Formula & Space group & Theory & Remark & Energy of mixing from Hf2SiAsTe2 and Hf2SiPTe2 in the P-4m2 structure [meV/atom] \\
\hline
Hf₄Si₂AsPTe₄ & I-42m & rev-vdW-DF2 & doubtful: it includes the strain energy of another functional's geometry & 1.393 \\